Computed values

monoclinic HfO2, Ba replacing Hf (Ba_Hf), charge -1, spin 1/2, about C1 symmetry, nucleus: Hf with 7 O at 2.04 to 2.21 Å, 2.16 Å from the atom with the most spin | r²SCAN on HSE06 geometries (remark: this charge is never the stable one; the isotropic part lacks core polarization) | isotropic hyperfine coupling constant of ¹⁷⁷Hf: -9.67 MHz | dipolar ¹⁷⁷Hf hyperfine coupling constant T (A∥ = a_iso + 2T): -0.53 MHz
beta-Ga2O3 in C2/m, Be replacing Ga next to Hf replacing Ga (Be_Ga–Hf_Ga), charge +1, spin 1/2, on the Ga site with 4 O at a mean 1.84 Å and the Ga site with 6 O at a mean 2.00 Å, about C1 symmetry, nucleus: Hf with 6 O at 2.02 to 2.13 Å, part of the defect, 4.68 Å from the atom with the most spin | r²SCAN on HSE06 geometries (remark: the isotropic part lacks core polarization) | isotropic hyperfine coupling constant of ¹⁷⁷Hf: 0.06 MHz | dipolar ¹⁷⁷Hf hyperfine coupling constant T (A∥ = a_iso + 2T): 0.04 MHz
HfO4Zr in Pc, Al replacing Zr next to the H interstitial (Al_Zr–H_i), polar orthorhombic phase, Hf and Zr in alternate (001) planes, charge +1, spin 1/2, about C1 symmetry, nucleus: Hf with 7 O at 2.05 to 2.27 Å, 2.11 Å from the atom with the most spin | PBEsol on HSE06 geometries (remark: a lower, rearranged state exists; the isotropic part lacks core polarization) | isotropic hyperfine coupling constant of ¹⁷⁷Hf: -10.8 MHz | dipolar ¹⁷⁷Hf hyperfine coupling constant T (A∥ = a_iso + 2T): -0.16 MHz
zircon-type HfO4Si, Si antisite on the Hf site next to Y replacing Hf (Si_Hf–Y_Hf), charge 0, spin 1/2, about Cs symmetry, nucleus: Hf with 8 O at 2.08 to 2.29 Å, 4.13 Å from the atom with the most spin | HSE06 (remark: a lower, rearranged state exists; the isotropic part lacks core polarization) | isotropic hyperfine coupling constant of ¹⁷⁷Hf: -1.57 MHz | dipolar ¹⁷⁷Hf hyperfine coupling constant T (A∥ = a_iso + 2T): 0.15 MHz